First-principles data

HSE run on YSc3Rh4Te4 (P-43m) finished: volume per atom = 21 Å^3/atom
r²SCAN run on HfH2Se2 (C2/m, No. 12), (010) surface, film thickness 11.4 Å finished: calculated lowest direct band-gap energy E_dir = 1.403 eV
LDA run on TiTaNb2Co8 (P-4m2), Sc substituting for Nb, 1 in 4 (remark: doubtful) finished: cell spin magnetic moment = 0.002 Bohr magnetons
r²SCAN run on FeGa4 (Im-3m, No. 229), neutral antisite Fe on the Ga sublattice, 25-atom supercell finished: average outward movement of the atoms coordinating the defect site = 0.069 Å, maximum host-atom displacement = 0.350 Å
GGA-PBEsol run on Rb2CaCl2I2 (I4/mmm, No. 139), (100) surface, film thickness 8.0 Å finished: ionization energy = 5.3 eV
r²SCAN run on MgCu2SiS2Se2 (Fmm2) finished: hole conductivity effective mass (directional harmonic mean) = 0.574 m_0
r²SCAN run on Ti6ZnBi (P-6m2), Pb substituting for Bi, 1 in 6 finished: substitution energy E_sub = 0.1 eV
HSE run on ordered Sc0.5Al0.5N (Pmc21, No. 26), neutral N vacancy (4-fold site), relative to the pure elements, supercell of 32 atoms (remark: doubtful: it includes the strain energy of another functional's geometry) finished: E_form = 4.3 eV
HSE run on HgSbTeI (Cm) finished: calculated band gap = 1.4 eV
PET-OMat-S (machine-learned potential) run on Ca5Mg4Y (P4/mmm, No. 123), (110) surface, film thickness 8.2 Å finished: specific surface energy = 0.5 J/m^2
M06-SX run on rhombohedral Ni3C finished: electronic DOS in a window of about ±0.4 eV centered on the Fermi energy = 0.295 states/eV per atom
revPBE0 run on Ti6Ga2Se (Fm-3m) finished: calculated band gap = 0.3 eV
r²SCAN run on Pt2Cu5Zn (Pbam, No. 55), neutral antisite Zn on the Pt sublattice, relative to the pure elements, supercell of 32 atoms finished: E_form = 0.8 eV
optB88-vdW run on ilmenite-type ZnSiO3 (R-3), (11-20) surface, 7.1 Å film finished: ionization energy = 7.0 eV
LDA run on ordered Al1.5Ga0.5Te5 (Cm, No. 8) (remark: doubtful: it includes the strain energy of another functional's geometry) finished: ΔH_mix relative to Ga2Te5 (Cmc21) and Al2Te5 (Cmc21) = -0.441 meV atom⁻¹
vdW-DF3-opt1 run on Ba3Y2O6 (I4/mmm, No. 139), (101) surface, film thickness 4.3 Å finished: calculated band gap = 2.3 eV
B3LYP run on ordered Hf0.8Ti0.2S2 (P-3m1, No. 164) finished: calculated largest energy gap near the Fermi level = 1.627 eV, calculated HOMO-LUMO gap = 1.627 eV
r²SCAN run on YAu2Si2 (I4/mmm, No. 139), substitutional As impurity at the Si site, on 1 of 10 sublattice sites finished: substitution energy E_sub = 0.4 eV
PBE0 run on V3GaO8 (Cm, No. 8) (remark: doubtful) finished: calculated largest energy gap near the Fermi level = 1.454 eV, calculated HOMO-LUMO gap = 1.454 eV
optPBE-vdW run on WRu2Si, (110) surface slab, roughly 8 angstroms thick, using the ordered phase's crystallographic axes, outermost ruthenium atoms replaced by iron finished: electronic DOS in a window of about ±0.2 eV centered on the Fermi energy = 0.905 states/eV per atom, spin polarization near the Fermi level = -35.96 %, maximum atom-resolved spin moment = 1.496 Bohr magnetons
optB88-vdW run on Hf4S3Se4Te (P3m1, No. 156) finished: electronic DOS in a window of about ±0.4 eV centered on the Fermi energy = 0.192 states/eV per atom
r²SCAN run on Zn5S2SeTe2 (R3m, No. 160) finished: volume per atom = 24 Å^3/atom
HSE run on Zr2V3Ru (P63/mmc, No. 194) finished: calculated band gap = 0.0 eV
HSE run on linzhiite (FeSi2), substitutional Ru impurity at the Si site, on 1 of 16 sublattice sites (remark: doubtful: it includes the strain energy of another functional's geometry) finished: substitution energy E_sub = 1.0 eV
BLYP+D3(BJ) run on MgCdSSe (Pmc21, No. 26), substitutional P impurity at the S site, on 1 of 8 sublattice sites finished: cell spin magnetic moment = 1 Bohr magnetons, maximum atom-resolved spin moment = 0.537 Bohr magnetons
MS1 run on In4GaAlSb6 (C2, No. 5) (remark: doubtful: it includes the strain energy of another functional's geometry) finished: formation energy per atom = 0.0 eV/atom
r2SCAN+rVV10 run on Ni3AuSn2Sb (P1, No. 1) finished: calculated band gap = 0.0 eV
r2SCAN+SOC run on TaCoSi (Pnma), Hf substituting for Ta, 1 in 8 finished: electronic DOS in a window of about ±0.4 eV centered on the Fermi energy = 0.433 states/eV per atom
r²SCAN run on TiVGe (Pnma), (001) surface, 16.0 Å film finished: vacuum work function = 4.2 eV
GGA-PBEsol run on HfB2 (P-3m1, No. 164), substitutional Al impurity at the B site, on 1 of 36 sublattice sites finished: substitution energy E_sub = 3.9 eV
r²SCAN run on ScTa2Ru (Immm, No. 71) finished: volume per atom = 17 Å^3/atom
GGA-PBEsol run on VRh (P2/m, No. 10), (001) surface, film thickness 13.0 Å finished: vacuum work function = 4.9 eV